DFT results

[DFT (r2SCAN)] orthorhombic ZrPdHg in Pnma, No. 62: volumetric mass density = 11.67 g/cc, formation energy ΔE_cp relative to the most competing phases = 28 meV per atom, crystal binding energy relative to isolated atoms = 3.90 eV atom⁻¹, density of states at the Fermi energy = 0.43 per eV per atom
[RPBE] triclinic CaY₅Si₆Te₁₈ in P1, No. 1 (remark: on (001)): RPBE potential of zero charge U_PZC = 0.91 V, EDL capacitance calculated with the RPBE functional = 12.1 μF/cm²
[DFT (r2SCAN)] cubic Ni₃IrN in Pm-3m, No. 221: volumetric mass density = 12.08 g/cc, formation energy ΔE_cp relative to the most competing phases = 192 meV per atom, crystal binding energy relative to isolated atoms = 4.99 eV atom⁻¹, density of states at the Fermi energy = 0.94 per eV per atom
[r2SCAN, with the LDA for the positron] B13C3N12 in P-3m1: lifetime of delocalized positrons in the perfect lattice = 222 ps
[r2SCAN+rVV10] rhombohedral silver aluminum sulfide in R-3m, No. 166: compression modulus = 81 GPa
[r2SCAN+rVV10] In33Bi31O in Pm: average volume per atom = 30.2 Å^3/atom
[DFT (r2SCAN)] tetragonal ScNiRh₂B in P4/mmm, No. 123: total magnetic moment per atom = 0.00 Bohr magnetons per atom
[an optimally tuned hybrid (PBE-based)] antifluorite lithium oxide: calculated difference between the minimum direct gap and the fundamental gap with the optimally tuned hybrid functional = 0.54 eV, optimally tuned short-range exact-exchange fraction = 34.8 %, Wannier spread Ω of the orbital used for tuning = 0.93 Å²
[DFT-PBEsol] beta-K2SO4-type rubidium molybdate, (001) facet: surface energy γ = 0.23 J/m²
[HSE06, as a correction to r2SCAN+rVV10] Li2CdSnS4 in Pmn21, (110) surface: ionisation energy calculated with HSE06 = 6.58 eV, E_vac − E_C (HSE06) = 3.38 eV
[DFT (r2SCAN)] rhombohedral KSr₃SbO₆ in R-3c, No. 167: average volume per atom = 15.3 Å^3/atom
[DFT (r2SCAN)] monoclinic (NH₄)₄KMgZn₆In₂F₂₁ in C2, No. 5, (100) facet: surface energy γ = 0.41 J/m²